According to DFT-LDA, Ru4Pt2NiAl7 [P4mm, #99] (+2.4% [110] uniaxial strain) has an electronic density of states near the Fermi level (within about 0.4 eV) of 0.452 states/eV per atom.

According to SevenNet-0 (machine-learned potential), Ti4TaCN4 [Imm2, #44] has an average volume per atom of 9.9 A^3/atom.

At the PBE+U level, Ca4Mn3O10 [I4/mmm, #139] shows a largest local spin magnetic moment μ_spin of 2.940 μB.

According to PET-OMat-S (machine-learned potential), RuPd2NiSi8 [Cm, #8] has a polycrystalline shear modulus in the Voigt-Reuss-Hill approximation of 18.96 GPa, a VRH Young's modulus of 54.36 GPa, a VRH Poisson's ratio of 0.434, a polycrystalline longitudinal sound velocity of 5.454 km s⁻¹, a shear sound speed (polycrystalline) of 1.866 km s⁻¹ and a Debye temperature (elastic) of 255.1 K.